Calculated properties

crystal	space group	system	method	remark	result
clean Al(110) surface after addition of 8.9 Cl/nm²	-	recoil ejection of AlCl2 from the surface, recoil group: whole AlCl₂, direction: outward normal, Al-Cl bonds to surface: 2, depth of group's Al below highest atom: 1.66 Å, cell: 0.90 nm², temperature: 0 K	r2SCAN+rVV10 on r2SCAN geometries	the same calculation in r2SCAN missed its lab check on differences between elements' cohesive energies	unrelaxed removal energy of neutral AlCl<sub>2</sub> (all atoms fixed) 4.17 eV
silicon (space group Fd-3m) substitutionally doped with vanadium to 7.7×10²⁰ atoms/cm³ (1.56 atomic percent)	-	neutral dopants in a periodic supercell, undoped r2SCAN lattice parameters, without SOC	LAK on r2SCAN geometries	not checked against measurements	calculated center of gravity of the majority-spin in-gap impurity band relative to the valence-band maximum 0.07 eV; calculated lowest energy of the dopant-induced majority-spin band in the gap, referenced to the top of the valence band 0.00 eV; calculated energy from the top of the valence band to the top of the majority-spin impurity band within the bandgap 0.15 eV; fractional occupancy f of the majority-spin impurity band within the gap 51 %; weight of the majority-spin in-gap impurity states on the V site 86 %; combined contribution of the sites adjacent to the V dopant to the spin-majority defect band in the gap 2 %
free-standing HfO<sub>2</sub> slab (parent phase: polar orthorhombic Pca21, orientation: (010), cation layers: 6)	-	polar axis c, 2×1 cell, bare, doped with 1 Ti for Hf per 53 Å² cell, dopants in the second cation layer at the face with the higher vacuum level before doping	r2SCAN on r2SCAN+rVV10 geometries	not checked against measurements	solution energy E<sub>sol</sub> referenced to rutile-phase TiO<sub>2</sub> and monoclinic HfO<sub>2</sub> -0.342 eV per Ti; change in vacuum level difference upon doping (initially higher-E<sub>vac</sub> face minus initially lower-E<sub>vac</sub> face) -0.15 eV
4H-SiC(0001), with one OH on each top Si atom	-	ordered monolayer of the aminosilane C15H36N2Si (O-H* + R-SiMe2(NMe2) → O-SiMe2R* + HNMe2, R = 11-aminoundecyl), 3.05 molecules per nm², 1 per cell	optB88-vdW on rev-vdW-DF2 geometries	not checked against measurements; on the hexagonally stacked one of this polytype's two terraces	monolayer formation energy per molecule from the uncoated substrate and the vapor (negative values favorable) -1.48 eV
amorphous In-Ga-Zn oxide (In:Ga:Zn = 1:1:2)	-	Zn atom (bonded to 4 O; 2.48 Å from the defect) at interstitial H (charge -1; as H on metal; nearest metals Zn at 1.8 Å, Zn at 1.8 Å, Zn at 2.5 Å, Zn at 2.7 Å and In at 3.0 Å)	HSE06 on r2SCAN geometries	such values missed their lab check; a learned potential made the glass; usually not the lowest form at this charge	⁶⁷Zn C_Q -22.6 MHz
amorphous multicomponent oxide with In, Ga and Zn cations in a mole ratio of 2:3:1	-	O atom (bonded to 1 In, 1 Ga and 1 Zn at 1.84 to 2.13 Å), quenched structure 3, no defects	r2SCAN meta-GGA	such values missed their lab check; a learned potential made the glass	¹⁷O quadrupole coupling C_Q (eQV_zz/h) -3.61 MHz; quadrupolar asymmetry parameter η<sub>Q</sub> 0.81
Ni3Si	Pm-3m	Ar trapped at a vacancy of Ni, Ar next to 11 Ni and 1 Si, one Si atom moved from its own site to a site of Ni	r2SCAN meta-GGA	-	minimum Ar-Ni distance 2.40 angstrom; minimum Ar-Si distance 2.77 angstrom; off-center displacement of Ar from the vacancy at the nearest ideal Si site 0.27 angstrom
gas-phase reaction Hf(MeCp)2(CH3)2 + Si(OH)(CH3)(OSiH3)2 → Hf(OSi(CH3)(OSiH3)2)(MeCp)2(CH3) + CH4	-	second reactant: a molecular model of a silanol beside a methyl; surface modeled: a low-k organosilicate	r2SCAN-D4//ωB97X-D3(BJ)	not checked against measurements	reaction enthalpy ΔH<sub>r</sub> (298 K) -211.8 kJ mol⁻¹
aqueous Si(OH)<sub>2</sub>F-OSiH<sub>3</sub> + H<sub>3</sub>PO<sub>4</sub> reaction (Si–O cleavage, SiO<sub>2</sub> cluster model)	-	associative attack at 1 molar etchant, with 6 more water molecules included explicitly	ωB97M-V/SMD//B3LYP-D4	this method missed its lab check	ΔE<sub>elec</sub> of the reactant complex vs. separated reactants -51.2 kJ mol⁻¹; ΔE‡_el (separated reactants → TS1, Si-O bond formation) -33.4 kJ mol⁻¹; ΔE<sub>elec</sub> of the first intermediate (adduct) vs. separated reactants -52.5 kJ mol⁻¹; electronic energy of the second saddle point (H transfer) relative to the separated-reactant asymptote -18.0 kJ mol⁻¹; electronic energy of the addition intermediate Int2 relative to the separated-reactant asymptote -20.3 kJ mol⁻¹; electronic energy of the third saddle point (Si-O breaking) relative to the separated-reactant limit -13.0 kJ mol⁻¹
Al<sub>3</sub>Ni<sub>2</sub>	P-3m1, no. 164	iodine trapped by the nickel vacancy	r2SCAN+rVV10 on rescaled r2SCAN geometries	not checked against measurements; the lowest interstitial has a host atom off its site, which may take a high barrier to reach; in the undisturbed crystal it would dissolve less, bind to vacancies much more strongly and perhaps move faster	log10 of the vacancy concentration per host atom required to trap 50% of the I at 100 °C -17.8; log10 of the vacancy concentration per host atom required to trap 50% of the I at 400 °C -9.9; log10 of the vacancy concentration per host atom required to trap 50% of the I at 800 °C -6.2
[Ge(C<sub>2</sub>H<sub>4</sub>O<sub>2</sub>)(OH)(H<sub>2</sub>O)]⁺ in aqueous solution	-	trigonal pyramidal, singlet, ligand bound by 1 carboxyl O, protonated at carboxyl O; ligand, in any protonation state: acetate	B3LYP-D4/C-PCM with 12 explicit outer waters	a species may have a lower form	average distance from germanium to the coordinated carboxyl oxygen 2.103 angstrom; mean Ge–OH bond distance 1.881 angstrom; ⟨r(Ge–OH2)⟩ 1.989 angstrom; total number of HBs donated to the outer solvating waters 3; number of HOH···solute hydrogen bonds from the outer waters 2
normal spinel Al<sub>2</sub>MgO<sub>4</sub>	-	palladium interstitial (Pd<sub>i</sub>)	G0W0@r2SCAN + r2SCAN relaxation energies	a lower state may be missing; the guest may have taken a host atom's site; less sure for a partly filled d or f shell; an unsure finite-size correction; the host's gap may be too narrow; not converged with the cell's size; not checked against measurements	transition level ε(4+/3+) measured from the VBM 1.78 eV
amorphous TiO<sub>2</sub> network	-	reaction Ti-O + H2S → Ti-SH + H-O of one molecule with one Ti-O bond, a single typical 1.96 Å bond between the attacked Ti (bound to 6 O) and the leaving O (bound to 3 Ti, angles to the bond 99° and 102°)	r2SCAN+rVV10	a learned potential made the glass; other bonds change too; the attacked bond doesn't fully break	ΔZPE‡ relative to the separated gas molecule and glass host 0.07 eV; ZPVE contribution to the reaction energy ΔE<sub>r</sub> (w.r.t. the gas-phase reactant and guest-free glass) 0.18 eV
surface reaction HCl(a) → Cl(a) + H(a) over Si-terminated PtSi(011) (cell axes b < a < c) precovered by Pt at 7.6 per nm²	-	slab area 1.58 × 10⁻¹⁴ cm² per cell	harmonic transition-state theory on RPBE//rev-vdW-DF2	the surface itself rearranges; the layer rearranges into a lower form than its reference; the layer has a lower arrangement that the search missed; the saddle has no imaginary mode on a rigid slab	300 °C reverse rate constant per site at unit coverages, log10(k/s⁻¹) -1.7
the third transition state in the aqueous cleavage of the Si-O bond of SiF-O at a corner of the prism Si6O9, on the edge between its two triangles, whose other corners bear H (a cluster model of SiO2) by HF2⁻	-	3 further explicit waters, etchant at 1 mol/L, associative path; at this point: H transfer	ωB97M-V/SMD//B3LYP-D4	-	Wiberg bond index of the Si–O bond to the leaving group 0.39; IAO-derived charge of the silicon center 1.92 e; IAO-derived partial atomic charge on the O being displaced -0.91 e
c-Si	-	tin-indium pair (Sn<sub>Si</sub>–In<sub>Si</sub>), net magnetization 1 μB (q = 0), 0 μB (q = -1)	r2SCAN meta-GGA	the pair isn't bound at some charges; such values missed their lab check	Franck–Condon shift d<sub>FC</sub> in charge state 0, from the geometry of charge state -1 0.06 eV; Huang-Rhys parameter for charge state 0, from the relaxed geometry of charge state -1 2.9; effective mode energy in charge state 0, one-dimensional 0/-1 configuration coordinate 22 meV; Franck–Condon shift d<sub>FC</sub> in charge state -1, from the geometry of charge state 0 0.11 eV; Huang-Rhys parameter for charge state -1, from the relaxed geometry of charge state 0 4.6; effective mode energy in charge state -1, one-dimensional 0/-1 configuration coordinate 25 meV
bare Mo(110)	-	band of the rock of NH2 bonded to two Mo (one mode per cell) at the reacting site before the step NH2* → NH* + H* (earlier: NH2 is adsorbed alone), 1.1 nm² cell	DFT (PBEsol)	such values missed their lab check in r2SCAN+rVV10	harmonic frequency 589 1/cm
otherwise adsorbate-free Ge(001)-(2×1)	-	reaction CH3* + H* → CH4(g) (recombinative desorption) at neighbouring atoms of two dimers in one row (Ge-CH3 and Sn-H), slab model with a 2.56 nm² lateral cell	RPBE//r2SCAN+rVV10	r2SCAN+rVV10 missed its lab check on barriers	forward activation energy 2.17 eV; reverse activation barrier measured from the adsorbed final state 2.18 eV
amorphous oxide of In and Zn in the atomic ratio 5:1	-	O atom (neighbours Zn at 2.11 Å (which has 5 O), Zn at 2.16 Å (4 O), In at 2.17 Å (5 O), In at 2.18 Å (3 O); 2.62 Å from the defect) at an O vacancy (charge 0; the missing O was bonded to 2 In and 1 Zn; nearest metals In at 1.2 Å, In at 2.1 Å, Zn at 2.2 Å, Zn at 3.1 Å and In at 3.4 Å), smeared by 1 eV, energy axis anchored to the peak position measured for ZnO	LAK with a full core hole on r2SCAN geometries	such values missed their lab check; a learned potential made the glass	leading-edge position of the O K-edge XAS at σ<sub>abs</sub> = 0.25 Mb 531.03 eV; center of mass of the O K-edge XAS spectrum between 528 and 548 eV 538.33 eV; E<sub>peak</sub> (O K-edge XAS, peak 1 of 4) 532.1 eV; energy of the 2nd of 4 peaks in the O K-edge XANES 535.1 eV; oxygen K-edge NEXAFS peak position (3rd peak out of 4) 540.9 eV; O K-edge XAS peak position (4th of 4 peaks) 545.0 eV
bismuth cluster containing 2 atoms, supported on cobalt(0001)	-	lowest-lying isomer found, unreacted with the support	r2SCAN+rVV10	this method missed its lab check	cluster binding energy per atom vs. separated adatoms on the surface (positive = bound) 0.04 eV; reaction energy for cluster(N) → cluster(N−1) + isolated adatom, all adsorbed 0.08 eV
the reaction Ni(tmeda)Cl2* + Al(C2H5)3* → Ni(tmeda)Cl* + Al(C2H5)3Cl* on Al-terminated NiAl(100)	-	tmeda: tetramethylethylenediamine	optB88-vdW//rev-vdW-DF2	the same calculation in rev-vdW-DF2 missed its lab check; the barrier may be far too high, as the path may not begin at the reactant's lowest pose	E<sub>a</sub> relative to separately adsorbed reactants 0.64 eV
a-ZrO<sub>2</sub> on a-Al<sub>2</sub>O<sub>3</sub>	-	Al atom (bonded to 1 H at 1.64 Å and 4 O at 1.82 to 1.92 Å; bonded to the added H; 2.5 Å into the amorphous Al2O3 from the interface) at interstitial H (charge -1; 3.1 Å into the amorphous Al2O3 from the interface) in a stack	HSE06 ΔSCF	atoms' shifts narrowly missed their lab check; one small model of the interface; includes a wider rearrangement of the stack; the frozen core made Al's shifts 12% off in test molecules	Al 2p core-level shift (CLS) referenced to the same atom in the defect-free cell -0.98 eV
Al(C<sub>2</sub>H<sub>5</sub>)(CH<sub>3</sub>O) on Al-terminated ZrAl<sub>3</sub>(110) with the ZrAl₃-type (D0₂₃) structure	-	-	RPBE//rev-vdW-DF2	the same calculation in rev-vdW-DF2 missed its lab check	E<sub>f</sub> (vs. Al(s), CH<sub>4</sub>(g), H<sub>2</sub>O(g), H<sub>2</sub>(g)) 1.20 eV
the reaction SiH3CH3* → SiH2CH3* + H* on Si-terminated Mo3Si(110) precovered with 8.9 Si per nm²	-	1.35 nm² cell	harmonic transition-state theory on optB88-vdW//rev-vdW-DF2	the same calculation in rev-vdW-DF2 missed its lab check on clean surfaces' barriers; the barrier may be too low, as DFT didn't follow the whole path	log10 k<sub>fwd</sub> (s⁻¹) at 200 °C 7.1; log10 k<sub>fwd</sub> (s⁻¹) at 300 °C 7.9; log10 k<sub>fwd</sub> (s⁻¹) at 400 °C 8.5; 300 °C reverse rate constant per site at unit coverages, log10(k/s⁻¹) 1.9; base-10 logarithm of the reactive sticking coefficient at 300 °C -2.9
hydrogenated amorphous silicon carbide (a-SiC:H, 42 at.% H, Si<sub>40</sub>C<sub>44</sub>H<sub>60</sub> cell)	-	reaction Si-C + HBr → Si-Br + H-C of one molecule with one Si-C bond, for cleavage of one typical Si–C bond of length 1.88 Å, Si center bound to 4 C, departing C bound to 2 H and 2 Si, angles at C of 107°, 108° and 111° to the bond	r2SCAN+rVV10	not checked against measurements; the glass is a bond-switching model	energy of the unreacted molecule adjacent to the bond vs. the isolated molecule and guest-free glass -0.30 eV
gaseous NiBr	-	name: nickel monobromide	binary-encounter-Bethe (BEB) theory on G0W0 levels//ωB97X-D3(BJ)	not checked against measurements	total electron ionization (EI) cross-section maximum 7.81 Å²; position of the maximum in the electron ionisation cross-section 92 eV
the aqueous half-reaction [Cu(C6H5N3)2(H2O)4]²⁺ + e⁻ ⇌ [Cu(C6H5N3)2(H2O)]⁺ + 3 H2O	-	ligand, in any protonation state: benzotriazole	ωB97M-V/SMD//B3LYP-D4 with no outer waters and a literature proton hydration energy	this method missed its lab check; the method's mean absolute error on like measurements is 0.49 V	standard electrode potential relative to the standard hydrogen electrode (SHE) 0.86 V
amorphous oxide of In and Ga in the atomic ratio 2:1	-	Ga atom (bonded to 4 O at 1.78 to 1.91 Å), quenched structure 7, no defects	r2SCAN meta-GGA	such values missed their lab check; a learned potential made the glass	C_Q(⁷¹Ga) -23.5 MHz; quadrupolar asymmetry parameter η<sub>Q</sub> 0.63
monolayer MoS<sub>2</sub> with 2.9 Cl per nm² added	-	recoil ejection of MoCl3 from the surface, entire MoCl<sub>3</sub> fragment knocked perpendicularly away from the surface, initially held by 2 Mo–S bonds with its Mo atom 2.06 Å lower than the highest atom, lateral cell area 1.40 nm², 0 K	r2SCAN molecular dynamics	not checked against measurements	est. post-escape outward K.E. of MoCl<sub>3</sub>S (recoil energy 1.534 eV) 0.04 eV; est. post-escape outward K.E. of MoCl<sub>3</sub>S (recoil energy 1.586 eV) 0.11 eV; est. post-escape outward K.E. of MoCl<sub>3</sub>S (recoil energy 1.694 eV) 0.24 eV; est. post-escape outward K.E. of MoCl<sub>3</sub>S (recoil energy 1.934 eV) 0.35 eV; est. post-escape outward K.E. of MoCl<sub>3</sub>S (recoil energy 3.223 eV) 1.46 eV; est. post-escape outward K.E. of MoCl<sub>3</sub>S (recoil energy 5.371 eV) 2.98 eV
amorphous oxide of Ga and Zn in the atomic ratio 5:1	-	Ga atom (bonded to 4 O; 2.48 Å from the defect) at an O vacancy (charge +2; the missing O was bonded to 3 Ga and 1 Zn; nearest metals Zn at 2.3 Å, Ga at 2.4 Å, Ga at 2.5 Å, Ga at 2.6 Å and Ga at 3.2 Å)	LAK on r2SCAN geometries	such values missed their lab check; a learned potential made the glass; includes a lasting rearrangement of the glass	C_Q(⁷¹Ga) -17.1 MHz
the reaction H2* → 2 H* on Si-terminated TaSi2(10-12) precovered with 9.2 Cl per nm²	-	1.53 nm² cell	RPBE//rev-vdW-DF2	the layer has a lower arrangement that the search missed; the surface itself rearranges; counts from the reactant's rearranged layer; the top may be too high, as its layer is in a higher form than the reactant's; may include a further rebuilding of the surface; the layer is metastable; getting through the layer probably has a higher barrier	transition-state energy referenced to the vapour-phase reactant 0.69 eV
wurtzite GaN	-	iron-aluminum pair (Fe<sub>Ga</sub>–Al<sub>Ga</sub>), charge 0, spin 5/2, about C1 symmetry, nucleus: Ga with 4 N at 1.94 to 1.96 Å, 3.17 Å from the atom with the most spin	r2SCAN on HSE06 geometries	the isotropic part lacks core polarization; in a test radical the isotropic part was over 25% off the all-electron value	⁶⁹Ga isotropic hyperfine coupling 7.27 MHz; dipolar hyperfine coupling T(⁶⁹Ga) (A∥ = A<sub>iso</sub> + 2T) 0.99 MHz